{"formula": "ZrO2(-111) (monoclinic, clean surface)", "case": "ordered monolayer of the thiol C6HF5S (R-SH → RS* + H*, R = pentafluorophenyl, H* on a surface anion), Γ = 2.25 molecules nm⁻², 1/cell", "xc": "r²SCAN+rVV10 on rev-vdW-DF2 geometries", "remark": "this kind of calculation missed its lab check; such changes were mostly too negative", "change in work function on coating (the step in the vacuum level, with no band bending) [eV]": 0.27}
{"formula": "amorphous In-Ga-Zn oxide (In:Ga:Zn = 1:1:2)", "case": "H atom (neighbours Ga at 1.79 Å (which has 3 O), In at 1.92 Å (4 O); nearest O at 2.75 and 2.82 Å) at an O vacancy holding one H (charge 0; as H on metal; the missing O was bonded to 1 In, 1 Ga and 1 Zn; nearest metals In at 2.0 Å, Zn at 2.2 Å, Ga at 2.4 Å, Zn at 3.1 Å and Zn at 3.2 Å)", "xc": "DFT (r2SCAN)", "remark": "not checked against measurements; a learned potential made the glass; it may ionize in a larger cell; this form is never the stable one in HSE06", "isotropic ¹H hyperfine coupling [MHz]": 19.5, "principal ¹H hyperfine value (smallest in size) [MHz]": 10.2, "principal ¹H hyperfine value (middle in size) [MHz]": 11.4, "principal ¹H hyperfine value (largest in size) [MHz]": 36.8}
{"formula": "NH3-mediated hydrolytic rupture of the Si-H bond in Si(OSiH3)2(SiH3)-H (aq), a cluster model of the native oxide on Si", "case": "3 added explicit waters, c(etchant) = 1 mol/L, along the associative path", "xc": "ωB97M-V/C-PCM//B3LYP-D4", "remark": "this method missed its lab check", "Gibbs energy of the reactant complex relative to the separated reactants (25 °C) [kJ/mol]": 43.3, "Gibbs energy of the first transition state relative to the separated reactants (Si-O forms and H transfer, 25 °C) [kJ/mol]": 51.4, "Gibbs energy of the intermediate relative to the separated reactants (adduct, 25 °C) [kJ/mol]": 34.5, "Gibbs energy of the second transition state relative to the separated reactants (Si-H breaks and H transfer, 25 °C) [kJ/mol]": 69.7, "Gibbs energy of the product complex relative to the separated reactants (25 °C) [kJ/mol]": -72.3}
{"formula": "amorphous In-Ga-Zn oxide (In:Ga:Zn = 2:1:2)", "case": "Ga atom (with a share of the trapped electrons; neighbours O at 1.85, 1.85 and 1.91 Å; nearest metal Zn at 2.72 Å; 1.6 Å from the defect) at an O vacancy (charge 0; the missing O was bonded to 1 In, 1 Ga and 1 Zn; nearest metals Ga at 1.6 Å, In at 1.6 Å, Zn at 2.0 Å, In at 3.3 Å and Zn at 3.4 Å)", "xc": "LAK ΔSCF on r²SCAN geometries", "remark": "not checked against measurements; a learned potential made the glass", "core-level Ga 2p binding-energy shift (relative to its element's mean in the defect-free film) [eV]": -0.10}
{"formula": "Al3InAs4", "sg": "#215", "case": "Cu on the In site, alloy with an ordered atomic arrangement", "xc": "r²SCAN with HSE06 band edges", "remark": "less sure for a partly filled d or f shell; a charge may not be stable; this method missed its lab check", "transition level above valence band (+1/0) [eV]": 0.07, "transition level below conduction band (+1/0) [eV]": 2.08}
{"formula": "borophosphosilicate glass with three B and two P to 14 Si (modelled as Si28B6P4O75)", "case": "reaction B-O + HBr → B-Br + H-O of one molecule with one B-O bond, at one 1.35 Å bond picked as typical, with the attacked B bonded to 3 O, and the leaving O to 1 B and 1 Si at an angle of 142° to the bond", "xc": "PBE0-D3(BJ) on r²SCAN+rVV10 geometries", "remark": "the glass is a bond-switching model", "calculated gap of the cell at Γ (before the molecule comes) [eV]": 7.81, "calculated gap of the cell at Γ (with the molecule beside it, before it reacts) [eV]": 7.21, "calculated gap of the cell at Γ (in the product) [eV]": 7.33}
{"formula": "Pt", "sg": "Fm-3m", "case": "interstitial S, under 1 bar each of H2S and H2, if no compound forms", "xc": "DFT (r2SCAN)", "remark": "not checked against measurements; run without spin, though r2SCAN would give the crystal moments; the small cell strains the interstitial, raising its energy", "log10 of the solubility in S atoms per host atom (100 °C)": -38.4, "log10 of the solubility in S atoms per host atom (400 °C)": -22.5, "log10 of the solubility in S atoms per host atom (800 °C)": -15.0}
{"formula": "solid Mn(hmds)2(thf)2", "case": "molecular solid, P21/c, 4 f.u. per primitive cell", "xc": "rev-vdW-DF2", "density [g/cm³]": 1.160, "lattice constant along the unique axis [Å]": 12.048}
{"formula": "HfO2", "sg": "Pca21", "case": "C on O's site next to Sr on Hf's site, in its lowest form at each charge", "xc": "DFT (r2SCAN)", "remark": "the supercell may bias an open shell's anisotropy; not checked against measurements", "lowest principal value of the elastic dipole (positive if it expands the crystal) (charge +1, Fermi level at the valence band top) [eV]": 16.0, "middle principal value of the elastic dipole (positive if it expands the crystal) (charge +1, Fermi level at the valence band top) [eV]": 20.0, "highest principal value of the elastic dipole (positive if it expands the crystal) (charge +1, Fermi level at the valence band top) [eV]": 29.0}
{"formula": "bare anatase TiO2(101)", "case": "reaction Si2Cl6 → SiCl3* + SiCl3* (dissociative adsorption; SiCl3 = trichlorosilyl), 1.16 nm² cell", "xc": "transition-state theory on RPBE//r²SCAN+rVV10", "remark": "r2SCAN+rVV10 missed its lab check on barriers", "log10 of the rate of crossing the barrier in s⁻¹ (from the gas at 1 Torr, per free site, 100 °C)": -33.2, "log10 of the rate of crossing the barrier in s⁻¹ (from the gas at 1 Torr, per free site, 200 °C)": -26.4, "log10 of the rate of crossing the barrier in s⁻¹ (from the gas at 1 Torr, per free site, 300 °C)": -21.8, "log10 of the rate of crossing the barrier in s⁻¹ (from the gas at 1 Torr, per free site, 400 °C)": -18.6}
{"formula": "amorphous In-Ga-Zn oxide (In:Ga:Zn = 3:2:1)", "case": "In atom (with a share of the trapped electrons; neighbours O at 2.05, 2.23, 2.25 and 2.27 Å; nearest metal Ga at 2.84 Å; 1.78 Å from the defect) at an O vacancy with one H 2.0 Å away (charge -1; as H on metal; the missing O was bonded to 3 In and 1 Ga; the metals nearest to the vacant site are Ga at 1.8 Å, In at 1.8 Å, In at 2.2 Å, In at 2.4 Å and Ga at 3.8 Å)", "xc": "DFT (r2SCAN)", "remark": "not checked against measurements; a learned potential made the glass; it may ionize in a larger cell; metals trap two of the electrons, and in HSE06 such forms are almost never as stable as charge +1; without the cell's charged background, about 0.2 eV higher per unit of positive charge; with the core hole its sign may differ", "initial-state In 1s binding-energy shift (relative to its element's mean in the defect-free film) [eV]": 0.12, "initial-state In 1s binding-energy shift (relative to the same atom without the defect) [eV]": 0.10}
{"formula": "extra O atom at an interstitial site near the amorphous HfO2/amorphous Al2O3 interface", "case": "3.2 Å into the amorphous HfO2 from interface 2, bonded to 1 Al + 1 Hf + 1 O at charge +2, bonded to 1 Al + 2 Hf at charge -2, Fermi level at the VBM of amorphous HfO2, against O2 molecules", "xc": "HISS", "remark": "one site in one model; includes a wider rearrangement of the stack; not converged with the cell's size; its depth differs with its charge; not checked against measurements", "formation energy (charge +2) [eV]": -2.00}